compound; space group; system; theory; remark; result
HNEt2 adsorbed on Si(100)-(2×1), with one OH and one H on each dimer, and every OH on the same side of the row; -; molecular adsorption, coverage 0.85 nm⁻²; RPBE-D3//r2SCAN+rVV10; not checked against measurements; adsorption energy, negative when adsorption is favourable -0.86 eV
InGaZnO₄ in a low-density amorphous state at 5.53 g/cm³; -; "Zn atom (bonded to 3 O and 1 H; to 4 O without the defect; 1.71 Å from the defect) at interstitial H (charge -1; as H on metal; nearest metals Zn at 1.6 Å, Zn at 1.7 Å, Zn at 2.5 Å, Zn at 2.9 Å and Zn at 3.1 Å)"; HSE06 on r2SCAN geometries; "such values missed their lab check; a learned potential made the glass; usually not the lowest form at this charge; includes a lasting rearrangement of the glass"; QCC C_Q for Zn-67 14.3 MHz
(101)-oriented alpha-cristobalite SiO₂ with 4.9 Q3 Si-OH surface sites per nm²; -; "band of the Si-O stretch of OH bonded to Si (mixed with the bend of OH bonded to Si; motion of the slab's own bonds; 4 modes per cell) at the reacting site before the step O-H* + HfCp(NMe2)3 → O-Hf(C5H5)(NMe2)2* + HNMe2, simulation cell of 1.6 nm²"; DFT-PBEsol; "not checked against measurements; rough, from few k-points"; IR intensity per cell summed over both in-plane directions 650 km/mol
gas-phase reaction TiCl3(OSiH3) → TiCl2(OSiH3) + Cl; -; -; CCSD(T)//PBE0-D3(BJ); -; BDE_298 385.0 kJ mol⁻¹
gas-phase dissociative electron attachment e⁻ + TeH(tBu) → TeH⁻ + tBu; -; -; B2GP-PLYP-D3(BJ)//ωB97X-D3(BJ); not checked against measurements; thermochemical threshold at 0 K 0.05 eV
a-InGaO (In:Ga = 1:5); -; "O atom (bonded to 1 In and 3 Ga; to 1 In and 2 Ga without the defect; 3.07 Å from the defect) at an O vacancy holding two H (charge +2; as one H on metal and a hydroxyl; the missing O was bonded to 3 Ga; nearest metals Ga at 2.0 Å, Ga at 2.2 Å, Ga at 2.6 Å, Ga at 3.2 Å and Ga at 3.4 Å)"; DFT-r2SCAN; "such values missed their lab check; a learned potential made the glass"; "¹⁷O quadrupolar coupling constant C_Q 3.26 MHz; asymmetry parameter η of the electric field gradient tensor 0.16"
aqueous [Y(C2H4NO2)(H2O)6]²⁺; -; "dodecahedral, singlet, ligand bound by 1 amine N and 1 carboxyl O; ligand, in any protonation state: glycinate"; B3LYP-D4/C-PCM with 12 explicit outer waters; -; "average Y–O(carboxyl) bond length 2.312 angstrom; average Y–N(amine) bond length 2.523 angstrom; average Y–OH₂ bond length 2.420 angstrom; number of solute–H···OH₂ hydrogen bonds to the outer waters 12; number of hydrogen bonds donated to the solute by outer-shell water molecules 4"
gaseous Rh(Me-amd)(C2H4)2; -; name: (N,N'-dimethylacetamidinato)bis(ethylene)rhodium; B2GP-PLYP-D3(BJ)//ωB97X-D3(BJ); not checked against measurements; "vertical IP 7.33 eV; adiabatic IP 7.04 eV; EA_ad -0.01 eV"
gas-phase dissociation GeF4(OMe2) → GeF4 + Me2O; -; -; r2SCAN-D4//ωB97X-D3(BJ); not checked against measurements; bond dissociation energy (BDE) at 0 K 0.50 eV
Mg(OH) + I⁻ channel of DEA to gaseous MgI(OH); -; -; CCSD(T)//ωB97X-D3(BJ); not checked against measurements; thermochemical threshold at 0 K 0.49 eV
conversion of Si(OH)₂(CH₃)(OSiH₃) and HF to CH₄ and SiF(OH)₂(OSiH₃) in an aqueous medium; -; 1 M undissociated species in pure water, implicit solvent only; ωB97M-V/C-PCM//B3LYP-D4; checked against only a few measurements; reaction Gibbs energy ΔrG at 25 °C -138.0 kJ mol⁻¹
aqueous-phase rupture of the Ta–O linkage in TaO(OH)₂-OTaO(OH)₂, a cluster mimicking Ta₂O₅, by HF₂⁻ in the presence of NH₄⁺; -; reactants plus 3 explicit H2O, preformed etchant complex conc. 1 M, incoming group attaches to the metal first; ωB97M-V/C-PCM//B3LYP-D4; "this method missed its lab check; the change with temperature is unreliable; rough, as its top isn't a saddle; the metal has fewer neighbors than in many solids, so may react far more easily than its film; the metal may hold too few waters; ωB97M-V's barriers on metals are below measured ones; forms with a further bridge, which can be much lower, were left out"; log10 of the Eyring rate constant per bond (s⁻¹) at 80 °C and 1 M preassociated etchant 1.2
reaction cyclo[CH(SiCl2)CHCHCHCH]* → (Cp)* + SiCl2* on Ni/Si-terminated NiSi(010) (axes b < a < c); -; -; rev-vdW-DF2; -; "stretched Si-C bond length in the TS geometry (bond breaking) 2.23 angstrom; ν‡ (magnitude of the imaginary frequency, fixed slab) 133 cm^-1; net charge on the adsorbate at the saddle point (Bader partitioning) -1.31 e; zero-point energy contribution to the forward activation barrier -0.04 eV"
otherwise H-saturated 4H-SiC(000-1); -; reaction SiCl2(g) + CH3* → CH2(SiHCl2)* (insertion in a surface bond) at a surface C atom, H on an adjacent C, 0.98 nm² surface cell; transition-state theory on ωB97M-V//r2SCAN+rVV10 with a CCSD(T) cluster correction; not checked against measurements; "decadic logarithm of the rate per available site in 1/s, from the gas phase over the barrier, at 1 Torr and 1100 °C -4.3; decadic logarithm of the rate per available site in 1/s, from the gas phase over the barrier, at 1 Torr and 1350 °C -3.2; decadic logarithm of the rate per available site in 1/s, from the gas phase over the barrier, at 1 Torr and 1600 °C -2.4"
wurtzite ZnO with Mg on 66.7% of the cation sites; -; (0001) film at +2% biaxial strain, one quasi-random Mg32Zn16O48 cell, lowest unconstrained path found for polarization reversal in 48 formula units; HSE06 on r2SCAN+rVV10 geometries; -; calculated energy gap (at the transition state) 4.14 eV
Σ75 (7-51)[11-2] symmetric tilt grain boundary in fcc Ag; -; -; DFT-r2SCAN; "not checked against measurements; a lower structure may exist"; work of separation W_sep to relaxed, clean crystal surfaces 1.80 J m⁻²
12-formula-unit anatase TiO₂ cell containing 1 Ca_Ti and 1 oxygen vacancy (V_O); -; most stable of the configurations considered, cell and ions relaxed without stress, Cm (No. 8), a ≤ b along the ideal anatase axes; PBEsol on r2SCAN+rVV10 geometries; not checked against measurements; "average BEC of O along a -2.89 e; avg. O Born effective charge (BEC, bb component) -3.07 e; mean O Born charge Z* parallel to the c axis -2.76 e"
(011) surface of antipolar orthorhombic (Pbca) HfO2; -; long axis a, with water at a chemical potential of -1.0 eV from a free molecule's energy at 0 K, lowest termination found; r2SCAN+rVV10; not checked against measurements; water coverage 4.1 H2O per nm²
F-43m SiGe with [C_Si] = 1.5×10²¹ cm⁻³ (6.25% of Si sites); -; ordered alloy, periodic dopants in charge state q = 0, undoped lattice parameters from r2SCAN, w/o SOC; TASK on r2SCAN geometries; not checked against measurements; "conduction band velocity renormalization v/v_undoped at the nominal Fermi level for one electron per dopant (corrected for Brillouin-zone folding) 0.91; conduction-band unfolding weight at the nominal Fermi energy for one electron per impurity 78 %; C-projected weight of the conduction band at the EF expected for one electron per dopant 5.9 %; replaced-atom character of the undoped conduction band at the energy corresponding to a filling of one electron per dopant 3.0 %"
adsorbate-free Mo(110); -; Cl atom (bonded to Mo, and to 3 Mo of the surface) of intact adsorbed MoO2Cl2, θ = 0.89 nm⁻²; RPBE ΔSCF on r2SCAN+rVV10 geometries; "its lab check passed, but had no case like this; partly dissociated, with a bond stretched by over 18%; at best metastable, as a reacted form is lower"; Cl 2p3/2 XPS peak position on a Fermi-referenced binding-energy scale calibrated with one measured line 199.51 eV
gas-phase ion-pair formation e⁻ + Ru(acac)2 → Ru(acac)⁺ + acac⁻ + e⁻; -; acac: acetylacetonato; r2SCAN-D4//ωB97X-D3(BJ); not checked against measurements; thermochemical threshold at 0 K 8.42 eV
clean GaN(10-10); -; neutral S atom on N's site, 1.32 nm² cell; r2SCAN+rVV10; the reference has a trapped carrier, so it depends on that one's depth; "⟨d(S–host)⟩ for the bonds of S in the top atomic layer 2.31 angstrom; bond length averaged over all bonds from a second-atomic-layer S atom to the host lattice 2.30 angstrom; d_mean of the S–host bonds, S in the 3rd atomic layer 2.29 angstrom; mean length of the S atom's bonds to the host (in the fourth atomic layer) 2.26 Å; mean S-host bond distance (S in the 6th atomic layer) 2.25 angstrom"
gallium arsenide (GaAs); F-43m; coherent (111) twin boundary, rotation twin, p = 2×10²⁰ cm⁻³; DFT-r2SCAN; -; expansion normal to the fault plane 0.023 angstrom
single Ni adatom supported on a WSe₂ monolayer sheet; -; -; transition-state theory on rev-vdW-DF2 with r2SCAN+rVV10's prefactor; the same calculation in r2SCAN+rVV10 missed its lab check on barriers; "hopping rate per path in the easiest direction at 25 °C 0.00052 s⁻¹; hopping rate per path in the easiest direction at 100 °C 0.88 s⁻¹; hopping rate per path in the easiest direction at 250 °C 4200 s⁻¹; hopping rate per path in the easiest direction at 400 °C 460000 s⁻¹"
amorphous In-Ga-Zn oxide (In:Ga:Zn = 2:1:2); -; "O atom (neighbours Ga at 2.00 Å (which has 5 O), In at 2.15 Å (4 O), In at 2.28 Å (6 O), In at 2.41 Å (6 O); 3.18 Å from the defect) at an O vacancy (charge +1; the missing O was bonded to 2 In and 1 Ga; nearest metals In at 1.7 Å, In at 2.1 Å, Ga at 2.1 Å, Ga at 3.2 Å and Zn at 3.4 Å)"; LAK on r2SCAN geometries; "not checked against measurements; a learned potential made the glass; it may ionize in a larger cell; this form is never the stable one in HSE06"; "oxygen-17 isotropic hyperfine coupling (HFC) -55.7 MHz; ¹⁷O hyperfine tensor eigenvalue closest to zero -43.9 MHz; principal ¹⁷O HFCC (middle in magnitude) -44.1 MHz; ¹⁷O hyperfine coupling Azz (largest-magnitude principal value) -79.1 MHz"
electron-impact fragmentation of Ir(CO)(NO) gas into the anion Ir(NO)⁻ and the cation CO⁺; -; -; ωB97M-V//ωB97X-D3(BJ); not checked against measurements; thermochemical threshold at 0 K 15.18 eV
HNMe2 adsorbed on fluorinated β-Ga2O3(010), with 2.9 terminal F and 8.7 bridging F per nm²; -; coverage 0.73 per nm², intact; RPBE-D3//r2SCAN+rVV10; "not checked against measurements; the surface is metastable, as it has a lower form"; adsorption energy, negative when adsorption is favourable -1.91 eV
reaction Ir(Me-amd)* + H* → Ir* + HMe-amd* on Si-terminated IrSi(011) (axes b < a < c); -; HMe-amd: N,N'-dimethylacetamidine, Me-amd: N,N'-dimethylacetamidinate; r2SCAN+rVV10//rev-vdW-DF2; "the same calculation in rev-vdW-DF2 missed its lab check; the saddle is only one stage's, and another may be higher; a lower minimum lies just before the saddle; DFT didn't follow the whole path"; Ea relative to separately adsorbed reactants 1.28 eV
Cu₂Al₃; P-3m1; Cu vacancy (V_Cu); r2SCAN + dilute-defect thermodynamics; this method missed its lab check on diffusion in compounds; "effective defect formation energy E_f,eff from the local Arrhenius slope of concentration at 300 °C, stoichiometric compound 0.28 eV; apparent defect formation energy at 300 °C, 0.2 at.% excess Al 0.13 eV; apparent defect formation energy at 300 °C, 0.2 at.% excess Cu 0.37 eV"
monoclinic (P21/c) Hf0.5Zr0.5O2 with uncompensated vacancies on 1.56% of the O sites; -; clamped to the polar phase's (001) plane at -2% biaxial strain, in its own lowest orientation, one quasi-random Hf16Zr16O63 cell; r2SCAN+rVV10; -; "mean qB(Hf) 2.71 e; mean qB(Zr) 2.60 e; mean qB(O) -1.35 e"
Mo((CH3)3CNH)(NH2) adsorbed on Mo/N-terminated β-Mo2N(001); -; -; optB88-vdW//rev-vdW-DF2; "the same calculation in rev-vdW-DF2 missed its lab check; the program warned about an electronic state"; formation energy relative to Mo(s), CH₄(g), NH₃(g) and H₂(g) 0.67 eV
gas-phase reaction ZrCl3(OiPr) → ZrCl2(OiPr) + Cl; -; -; CCSD(T)//PBE0-D3(BJ); not checked against measurements; BDE_298 481.2 kJ mol⁻¹